Calculated properties

| formula | space group | case | functional | result | measured |
|---|---|---|---|---|---|
| K2Au | I4/mmm | - | PBE | density ρ 3.50 g/cm³; energy relative to the most stable decomposition products 8 meV atom⁻¹; cohesive energy (E_coh) 1.79 eV/atom; total density of states (TDOS) at EF 0.53 per eV per atom | - |
| CuZn2AlS4 | I-42m | - | r2SCAN | density ρ 3.83 g/cm³; energy relative to the most stable decomposition products 1 meV atom⁻¹; cohesive energy (E_coh) 3.76 eV/atom | - |
| Sr2AuO3 | C2/m | - | r2SCAN | density ρ 7.17 g/cm³; energy relative to the most stable decomposition products 67 meV atom⁻¹; cohesive energy (E_coh) 4.69 eV/atom | - |
| Li3Sc3Ge2As | P-62m | - | r2SCAN | density ρ 3.97 g/cm³; energy relative to the most stable decomposition products 30 meV atom⁻¹; cohesive energy (E_coh) 3.90 eV/atom; total density of states (TDOS) at EF 0.64 per eV per atom | - |
| K2Cu3S3 | P-62m | - | r2SCAN | density ρ 3.18 g/cm³; energy relative to the most stable decomposition products 52 meV atom⁻¹; cohesive energy (E_coh) 3.51 eV/atom; total density of states (TDOS) at EF 0.22 per eV per atom | - |
| AgAsSe | P-3m1 | - | r2SCAN+rVV10 | density ρ 5.87 g/cm³; energy relative to the most stable decomposition products 101 meV atom⁻¹; cohesive energy (E_coh) 2.98 eV/atom; total density of states (TDOS) at EF 0.02 per eV per atom | - |
| Li5CuI6 | P31m | - | r2SCAN+D4 | density ρ 3.76 g/cm³; energy relative to the most stable decomposition products 35 meV atom⁻¹ | - |
| Th3As4 | I-43d | - | r2SCAN | density ρ 9.37 g/cm³; energy relative to the most stable decomposition products -115 meV atom⁻¹; cohesive energy (E_coh) 5.73 eV/atom | - |
| CaPd2Al2 | I4/mmm | - | PBEsol | density ρ 5.47 g/cm³; total density of states (TDOS) at EF 0.45 per eV per atom | - |
| YBC | Pnnm | - | r2SCAN | density ρ 4.37 g/cm³; energy relative to the most stable decomposition products 25 meV atom⁻¹; total density of states (TDOS) at EF 0.23 per eV per atom | - |
| ZrPtGe | Pnma | - | r2SCAN+D4 | density ρ 11.68 g/cm³; total density of states (TDOS) at EF 0.067 per eV per atom | - |
| Ag2BaSnTe4 | I222 | - | r2SCAN+rVV10 | density ρ 6.08 g/cm³; cohesive energy (E_coh) 3.39 eV/atom; total density of states (TDOS) at EF 0.032 per eV per atom | - |
| Ca2PI | R-3m | - | r2SCAN+rVV10 | density ρ 3.38 g/cm³; energy relative to the most stable decomposition products -67 meV atom⁻¹; cohesive energy (E_coh) 4.00 eV/atom | - |
| Tl8V2O9 | P-3 | - | r2SCAN+rVV10 | density ρ 7.46 g/cm³; cohesive energy (E_coh) 4.26 eV/atom | - |
| CdHTeF | P63 | - | r2SCAN | density ρ 4.49 g/cm³; energy relative to the most stable decomposition products 50 meV atom⁻¹; cohesive energy (E_coh) 2.70 eV/atom | - |
| rhenium sulfide selenide | F-43m | no spin | r2SCAN+rVV10 | density ρ 8.80 g/cm³; cohesive energy (E_coh) 5.17 eV/atom | - |
| Ni11P5 | R3 | - | r2SCAN | density ρ 7.58 g/cm³; cohesive energy (E_coh) 4.66 eV/atom; total density of states (TDOS) at EF 0.34 per eV per atom | - |
| NbRu3C | Pm-3m | - | r2SCAN | density ρ 10.36 g/cm³; energy relative to the most stable decomposition products 206 meV atom⁻¹; cohesive energy (E_coh) 6.64 eV/atom; total density of states (TDOS) at EF 0.70 per eV per atom | - |
| ZnWN2 | P-6m2 | - | B3LYP | density ρ 9.78 g/cm³ | - |
| RbCaI3 | Pnma | - | r2SCAN | density ρ 3.84 g/cm³; energy relative to the most stable decomposition products 10 meV atom⁻¹; cohesive energy (E_coh) 3.14 eV/atom | - |
| Ac4BiSb3O4 | Cm | - | r2SCAN+rVV10 | density ρ 8.29 g/cm³; energy relative to the most stable decomposition products 13 meV atom⁻¹; cohesive energy (E_coh) 5.59 eV/atom | - |
| TlCuI2 | I4/mcm | - | r2SCAN+rVV10 | density ρ 7.08 g/cm³; energy relative to the most stable decomposition products 38 meV atom⁻¹; cohesive energy (E_coh) 2.78 eV/atom | - |
| CsLaCdTe3 | Cmcm | - | r2SCAN+rVV10 | density ρ 5.40 g/cm³; energy relative to the most stable decomposition products -20 meV atom⁻¹; cohesive energy (E_coh) 3.68 eV/atom | density 5.404 g/cm³ (orthorhombic, calculated from X-ray cell) |
| BaHg2O2 | C2/m | - | r2SCAN+rVV10 | density ρ 7.73 g/cm³; energy relative to the most stable decomposition products 57 meV atom⁻¹; cohesive energy (E_coh) 3.26 eV/atom | - |
| BaLaOs2N4 | P4/mmm | - | PBEsol | density ρ 9.91 g/cm³; total density of states (TDOS) at EF 0.28 per eV per atom | - |
| Rb2LiPO4 | Cmc21 | - | r2SCAN | density ρ 3.64 g/cm³; energy relative to the most stable decomposition products -21 meV atom⁻¹; cohesive energy (E_coh) 4.68 eV/atom | - |
| Er2NiGe6 | Amm2 | - | r2SCAN | density ρ 8.18 g/cm³; energy relative to the most stable decomposition products 18 meV atom⁻¹; total density of states (TDOS) at EF 0.22 per eV per atom | - |
| Li2LaP2 | I4/mmm | - | r2SCAN | density ρ 3.96 g/cm³; energy relative to the most stable decomposition products 108 meV atom⁻¹; cohesive energy (E_coh) 3.85 eV/atom; total density of states (TDOS) at EF 0.43 per eV per atom | - |
| CaNd3ON3 | P4/mmm | - | PBE | density ρ 6.61 g/cm³; energy relative to the most stable decomposition products 34 meV atom⁻¹; total density of states (TDOS) at EF 0.01 per eV per atom | - |
| CaCu4Be | P-6m2 | - | r2SCAN | density ρ 5.92 g/cm³; energy relative to the most stable decomposition products 45 meV atom⁻¹; cohesive energy (E_coh) 3.65 eV/atom; total density of states (TDOS) at EF 0.32 per eV per atom | - |
| Pt2CdGa | P4/mmm | - | r2SCAN | density ρ 14.93 g/cm³; energy relative to the most stable decomposition products 121 meV atom⁻¹; cohesive energy (E_coh) 4.26 eV/atom; total density of states (TDOS) at EF 0.25 per eV per atom | - |
| zinc-blende calcium telluride | - | no spin | r2SCAN+rVV10 | density ρ 3.18 g/cm³; cohesive energy (E_coh) 3.95 eV/atom | CaTe (B1, Fm-3m): density 4.33 g/cm³; CaTe (Fm-3m): cohesive energy 3.43 eV per atom (heats of formation) |